DFT results

formula & system & theory & remark & result \\
\hline
N on O's site in amorphous In2O3 & at an O site originally bonded to In at 2.07 Å, In at 2.08 Å, In at 2.14 Å & DD-PBE0 & a learned potential made the glass; not checked against measurements, and a related check on crystals missed; one site in one model & reaction energy for filling the oxygen vacancy with ½N2 (charge state 0 → -1, Fermi level at the CBM, negative if favorable) 1.25 eV; reaction energy for filling the oxygen vacancy with ½N2 (charge state +2 → -1, Fermi level at the CBM, negative if favorable) 1.79 eV \\
nitrogen-on-oxygen substitutional defect in InGaZnO4 (amorphous) & at an O site originally bonded to Zn at 1.91 Å, In at 2.09 Å, In at 2.18 Å, In at 2.27 Å & HSE06 & a learned potential made the glass; not checked against measurements, and a related check on crystals missed; one site in one model & reaction energy for filling the oxygen vacancy with ½N2 (charge state 0 → -1, Fermi level at the CBM, negative if favorable) 0.21 eV; reaction energy for filling the oxygen vacancy with ½N2 (charge state +2 → -1, Fermi level at the CBM, negative if favorable) -1.13 eV \\
Cl_O in amorphous Ga-Zn oxide (Ga:Zn = 2:1) & at an O site originally bonded to Ga at 1.84 Å, Ga at 1.88 Å, Zn at 1.96 Å & r2SCAN & a learned potential made the glass; not checked against measurements; one site in one model & reaction energy for filling the oxygen vacancy with ½Cl2 (charge state 0 → +1, Fermi level at the CBM, negative if favorable) -2.05 eV; reaction energy for filling the oxygen vacancy with ½Cl2 (charge state +2 → +1, Fermi level at the CBM, negative if favorable) -2.65 eV \\
N_O in amorphous In-Ga oxide (In:Ga = 1:5) & at an O site originally bonded to Ga at 1.85 Å, Ga at 1.86 Å, In at 2.18 Å & r2SCAN & a learned potential made the glass; not checked against measurements, and a related check on crystals missed; one site in one model & reaction energy for filling the oxygen vacancy with ½N2 (charge state 0 → -1, Fermi level at the CBM, negative if favorable) 0.26 eV; reaction energy for filling the oxygen vacancy with ½N2 (charge state +2 → -1, Fermi level at the CBM, negative if favorable) -0.96 eV \\
N on O's site in amorphous In-Zn oxide (In:Zn = 1:3) & at an O site originally bonded to Zn at 1.92 Å, Zn at 2.15 Å, In at 2.17 Å, In at 2.43 Å & HSE06 & a learned potential made the glass; not checked against measurements, and a related check on crystals missed; one site in one model; includes a lasting rearrangement of the glass & reaction energy for filling the oxygen vacancy with ½N2 (charge state 0 → -1, Fermi level at the CBM, negative if favorable) 0.71 eV; reaction energy for filling the oxygen vacancy with ½N2 (charge state +2 → -1, Fermi level at the CBM, negative if favorable) 0.83 eV \\
F_O in amorphous In-Ga-Zn-O (In:Ga:Zn = 2:3:1) & at an O site originally bonded to Ga at 1.84 Å, Ga at 1.85 Å, In at 2.16 Å & r2SCAN & a learned potential made the glass; not checked against measurements; one site in one model & reaction energy for filling the oxygen vacancy with ½F2 (charge state 0 → +1, Fermi level at the CBM, negative if favorable) -4.56 eV; reaction energy for filling the oxygen vacancy with ½F2 (charge state +2 → +1, Fermi level at the CBM, negative if favorable) -4.65 eV \\
F on O's site in amorphous In-Ga-Zn oxide (In:Ga:Zn = 1:2:1) & at an O site originally bonded to Zn at 1.93 Å, Zn at 1.94 Å, Zn at 2.01 Å, Ga at 2.02 Å & r2SCAN & a learned potential made the glass; not checked against measurements; one site in one model & reaction energy for filling the oxygen vacancy with ½F2 (charge state 0 → +1, Fermi level at the CBM, negative if favorable) -4.95 eV; reaction energy for filling the oxygen vacancy with ½F2 (charge state +2 → +1, Fermi level at the CBM, negative if favorable) -4.27 eV \\
Cl on O's site in amorphous In-Zn oxide (In:Zn = 1:1) & at an O site originally bonded to Zn at 1.95 Å, In at 2.05 Å, In at 2.11 Å & HSE06 & a learned potential made the glass; not checked against measurements; one site in one model; includes a lasting rearrangement of the glass & reaction energy for filling the oxygen vacancy with ½Cl2 (charge state 0 → +1, Fermi level at the CBM, negative if favorable) -1.79 eV; reaction energy for filling the oxygen vacancy with ½Cl2 (charge state +2 → +1, Fermi level at the CBM, negative if favorable) -1.73 eV \\
F_O in amorphous In-Ga-Zn-O (In:Ga:Zn = 1:3:2) & at an O site originally bonded to Ga at 1.85 Å, In at 2.06 Å, In at 2.12 Å, Zn at 2.47 Å & HSE06 (relaxed in HSE06) & a learned potential made the glass; not checked against measurements; one site in one model & reaction energy for filling the oxygen vacancy with ½F2 (charge state 0 → +1, Fermi level at the CBM, negative if favorable) -3.50 eV; reaction energy for filling the oxygen vacancy with ½F2 (charge state +2 → +1, Fermi level at the CBM, negative if favorable) -4.75 eV \\
F on O's site in amorphous In-Ga-Zn oxide (In:Ga:Zn = 1:1:2) & at an O site originally bonded to Ga at 1.79 Å, Ga at 1.85 Å, Zn at 1.94 Å & DD-PBE0 & a learned potential made the glass; not checked against measurements; one site in one model & reaction energy for filling the oxygen vacancy with ½F2 (charge state 0 → +1, Fermi level at the CBM, negative if favorable) -3.36 eV; reaction energy for filling the oxygen vacancy with ½F2 (charge state +2 → +1, Fermi level at the CBM, negative if favorable) -4.31 eV \\
N_O in amorphous In-Ga oxide (In:Ga = 3:1) & at an O site originally bonded to Ga at 1.95 Å, In at 2.14 Å, In at 2.26 Å, In at 2.45 Å & HSE06 (relaxed in HSE06) & a learned potential made the glass; not checked against measurements, and a related check on crystals missed; one site in one model & reaction energy for filling the oxygen vacancy with ½N2 (charge state 0 → -1, Fermi level at the CBM, negative if favorable) 0.71 eV; reaction energy for filling the oxygen vacancy with ½N2 (charge state +2 → -1, Fermi level at the CBM, negative if favorable) 1.01 eV \\
F_O in amorphous In-Ga-Zn-O (In:Ga:Zn = 10:1:1) & at an O site originally bonded to In at 2.07 Å, In at 2.10 Å, In at 2.16 Å & r2SCAN & a learned potential made the glass; not checked against measurements; one site in one model & reaction energy for filling the oxygen vacancy with ½F2 (charge state 0 → +1, Fermi level at the CBM, negative if favorable) -5.23 eV; reaction energy for filling the oxygen vacancy with ½F2 (charge state +2 → +1, Fermi level at the CBM, negative if favorable) -4.26 eV \\
F_O in amorphous In-Ga-Zn-O (In:Ga:Zn = 1:4:1) & at an O site originally bonded to Ga at 1.83 Å, Ga at 1.92 Å, Ga at 2.15 Å & DD-PBE0 & a learned potential made the glass; not checked against measurements; one site in one model & reaction energy for filling the oxygen vacancy with ½F2 (charge state 0 → +1, Fermi level at the CBM, negative if favorable) -3.60 eV; reaction energy for filling the oxygen vacancy with ½F2 (charge state +2 → +1, Fermi level at the CBM, negative if favorable) -4.87 eV \\
N on O's site in amorphous In-Zn oxide (In:Zn = 1:5) & mean over sites & DD-PBE0 & a learned potential made the glass; not checked against measurements, and a related check on crystals missed; the sites that gave a value needn't be typical & reaction energy for filling the oxygen vacancy with ½N2 (charge state 0 → -1, Fermi level at the CBM, negative if favorable) 0.32 eV; reaction energy for filling the oxygen vacancy with ½N2 (charge state +2 → -1, Fermi level at the CBM, negative if favorable) 0.02 eV \\
N_O in amorphous Ga-Zn oxide (Ga:Zn = 1:2) & at an O site originally bonded to Ga at 1.86 Å, Ga at 1.87 Å, Zn at 2.00 Å & r2SCAN & a learned potential made the glass; not checked against measurements, and a related check on crystals missed; one site in one model & reaction energy for filling the oxygen vacancy with ½N2 (charge state 0 → -1, Fermi level at the CBM, negative if favorable) -0.41 eV; reaction energy for filling the oxygen vacancy with ½N2 (charge state +2 → -1, Fermi level at the CBM, negative if favorable) -0.63 eV \\
N_O in amorphous In-Ga-Zn-O (In:Ga:Zn = 5:1:3) & at an O site originally bonded to Zn at 1.91 Å, Zn at 1.98 Å, In at 2.16 Å, In at 2.23 Å & HSE06 (relaxed in HSE06) & a learned potential made the glass; not checked against measurements, and a related check on crystals missed; one site in one model & reaction energy for filling the oxygen vacancy with ½N2 (charge state +2 → -1, Fermi level at the CBM, negative if favorable) 0.51 eV \\